First-principles data

r2SCAN run on a-In-Ga-O (cation ratio In:Ga = 3:1), O atom (bonded to 3 In and 1 Ga; 2.75 Å from the defect) at an O vacancy with one H 3.6 Å away (charge -1; as H on metal; the missing O was bonded to 3 In and 1 Ga; the metals nearest to the vacant site are Ga at 1.3 Å, In at 1.7 Å, In at 2.6 Å, In at 2.6 Å and In at 3.7 Å) (remark: such values missed their lab check; a learned potential made the glass; metals trap two of the electrons, and in HSE06 such forms are almost never as stable as charge +1) finished: quadrupole coupling C_Q of ¹⁷O = 3.35 MHz, field-gradient asymmetry η = 0.49
r2SCAN run on amorphous indium gallium zinc oxide with an atomic ratio of In:Ga:Zn = 5:1:6, O atom (bonded to 3 In and 1 Zn; 3.68 Å from the defect) at an O vacancy (charge 0; the missing O was bonded to 3 In; nearest metals In at 1.5 Å, In at 2.2 Å, In at 2.6 Å, In at 3.5 Å and Zn at 3.5 Å) (remark: such values missed their lab check; a learned potential made the glass; includes a lasting rearrangement of the glass) finished: quadrupole coupling C_Q of ¹⁷O = 3.34 MHz, field-gradient asymmetry η = 0.78
r2SCAN run on a-In-Zn-O (cation ratio In:Zn = 1:1), O atom (of a hydroxyl; neighbours Zn at 2.08 Å (which has 4 O), In at 2.25 Å (5 O), In at 2.39 Å (6 O); H at 1.002 Å; 1.0 Å from the defect) at interstitial H (charge -1; as a hydroxyl; nearest metals In at 2.6 Å, Zn at 2.6 Å, In at 2.6 Å, In at 2.9 Å and Zn at 2.9 Å) (remark: such values missed their lab check; a learned potential made the glass; metals trap two of the electrons, and in HSE06 such forms are almost never as stable as charge +1; includes a lasting rearrangement of the glass) finished: quadrupole coupling C_Q of ¹⁷O = -4.12 MHz, field-gradient asymmetry η = 0.66
LAK on r2SCAN geometries run on amorphous In-Ga-Zn oxide (In:Ga:Zn = 1:1:2), O atom (bonded to 2 In and 2 Zn; 3.09 Å from the defect) at an O vacancy holding one H (charge -1; as H on metal; the missing O was bonded to 1 In and 3 Zn; nearest metals Zn at 1.7 Å, In at 1.8 Å, Zn at 2.2 Å, Zn at 2.5 Å and Zn at 3.5 Å) (remark: such values missed their lab check; a learned potential made the glass; it may ionize in a larger cell; metals trap two of the electrons, and in HSE06 such forms are almost never as stable as charge +1) finished: quadrupole coupling C_Q of ¹⁷O = -2.55 MHz
LAK on r2SCAN geometries run on amorphous In-Ga oxide (In:Ga = 1:5), O atom (bonded to 1 In and 2 Ga; to 1 In and 3 Ga without the defect; 3.13 Å from the defect) at an O vacancy (charge 0; the missing O was bonded to 3 Ga; nearest metals Ga at 1.5 Å, Ga at 2.0 Å, Ga at 2.1 Å, In at 3.5 Å and Ga at 3.7 Å) (remark: such values missed their lab check; a learned potential made the glass) finished: quadrupole coupling C_Q of ¹⁷O = 3.39 MHz
HSE06 on r2SCAN geometries run on a-Ga-Zn-O (cation ratio Ga:Zn = 1:1), O atom (bonded to 2 Ga and 1 Zn at 1.81 to 1.97 Å), pristine, quenched model 4 (remark: such values missed their lab check; a learned potential made the glass) finished: quadrupole coupling C_Q of ¹⁷O = 5.20 MHz
r2SCAN run on a-In-Zn-O (cation ratio In:Zn = 1:5), O atom (bonded to 4 Zn at 1.89 to 1.98 Å), pristine, quenched model 3 (remark: such values missed their lab check; a learned potential made the glass) finished: quadrupole coupling C_Q of ¹⁷O = -1.25 MHz, field-gradient asymmetry η = 0.43
r2SCAN run on amorphous InGaZnO4, O atom (bonded to 1 In and 2 Ga; 2.89 Å from the defect) at an O vacancy holding one H (charge -1; as H on metal; the missing O was bonded to 1 In, 2 Ga and 1 Zn; nearest metals Zn at 1.9 Å, Ga at 1.9 Å, In at 2.5 Å, Ga at 2.9 Å and Ga at 3.1 Å) (remark: such values missed their lab check; a learned potential made the glass; it may ionize in a larger cell; metals trap two of the electrons, and in HSE06 such forms are almost never as stable as charge +1; includes a lasting rearrangement of the glass) finished: quadrupole coupling C_Q of ¹⁷O = 4.84 MHz, field-gradient asymmetry η = 0.17
r2SCAN run on amorphous indium gallium zinc oxide with an atomic ratio of In:Ga:Zn = 10:1:1, O atom (bonded to 3 In at 2.04 to 2.12 Å), pristine, quenched model 6 (remark: such values missed their lab check; a learned potential made the glass) finished: quadrupole coupling C_Q of ¹⁷O = 5.48 MHz, field-gradient asymmetry η = 0.22
r2SCAN run on amorphous indium gallium zinc oxide with an atomic ratio of In:Ga:Zn = 5:1:3, O atom (bonded to 2 In and 1 Zn; to 2 In and 2 Zn without the defect; 2.90 Å from the defect) at an O vacancy holding one H (charge +1; as H on metal; the missing O was bonded to 1 In, 1 Ga and 1 Zn; nearest metals Ga at 1.7 Å, Zn at 1.8 Å, In at 2.3 Å, Zn at 3.4 Å and In at 3.5 Å) (remark: such values missed their lab check; a learned potential made the glass) finished: quadrupole coupling C_Q of ¹⁷O = 5.07 MHz, field-gradient asymmetry η = 0.57
HSE06 on r2SCAN geometries run on a-Ga-Zn-O (cation ratio Ga:Zn = 1:5), O atom (bonded to 1 Ga and 2 Zn; 2.96 Å from the defect) at an O vacancy holding one H (charge +1; as H on metal; the missing O was bonded to 1 Ga and 3 Zn; nearest metals Ga at 1.7 Å, Zn at 2.0 Å, Zn at 2.3 Å, Zn at 2.4 Å and Zn at 3.4 Å) (remark: such values missed their lab check; a learned potential made the glass) finished: quadrupole coupling C_Q of ¹⁷O = 4.10 MHz
r2SCAN run on a-In-Ga-O (cation ratio In:Ga = 1:2), O atom (neighbours Ga at 1.85 Å (which has 4 O), Ga at 1.90 Å (5 O), In at 2.11 Å (5 O); 2.6 Å from the defect) at an O vacancy (charge +2; the missing O was bonded to 3 Ga; nearest metals Ga at 1.8 Å, Ga at 2.1 Å, Ga at 2.8 Å, In at 3.1 Å and Ga at 3.5 Å) (remark: such values missed their lab check; a learned potential made the glass) finished: quadrupole coupling C_Q of ¹⁷O = 5.80 MHz, field-gradient asymmetry η = 0.15
r2SCAN run on a-Ga-Zn-O (cation ratio Ga:Zn = 5:1), O atom (bonded to 2 Ga and 1 Zn; 3.57 Å from the defect) at interstitial H (charge -1; as a hydroxyl; nearest metals Ga at 2.3 Å, Zn at 2.4 Å, Ga at 2.6 Å, Ga at 3.1 Å and Zn at 3.2 Å) (remark: such values missed their lab check; a learned potential made the glass; metals trap two of the electrons; the sign means little, as η is near 1) finished: quadrupole coupling C_Q of ¹⁷O = 4.75 MHz, field-gradient asymmetry η = 0.94
r2SCAN run on amorphous indium gallium zinc oxide with an atomic ratio of In:Ga:Zn = 3:1:1, O atom (bonded to 2 In and 2 Zn at 1.95 to 2.39 Å), pristine, quenched model 8 (remark: such values missed their lab check; a learned potential made the glass; the sign means little, as η is near 1) finished: quadrupole coupling C_Q of ¹⁷O = 3.49 MHz, field-gradient asymmetry η = 0.94
r2SCAN run on a-In-Ga-O (cation ratio In:Ga = 2:1), O atom (bonded to 2 In and 1 Ga at 2.01 to 2.11 Å), pristine, quenched model 3 (remark: such values missed their lab check; a learned potential made the glass) finished: quadrupole coupling C_Q of ¹⁷O = 3.51 MHz, field-gradient asymmetry η = 0.84
r2SCAN run on amorphous indium gallium zinc oxide with an atomic ratio of In:Ga:Zn = 2:1:2, O atom (bonded to 2 In and 1 Zn; 3.21 Å from the defect) at interstitial H (charge -1; as H on metal; nearest metals Zn at 1.7 Å, Ga at 2.0 Å, Zn at 2.0 Å, Ga at 3.1 Å and Zn at 3.2 Å) (remark: such values missed their lab check; a learned potential made the glass; usually not the lowest form at this charge) finished: quadrupole coupling C_Q of ¹⁷O = 4.20 MHz, field-gradient asymmetry η = 0.72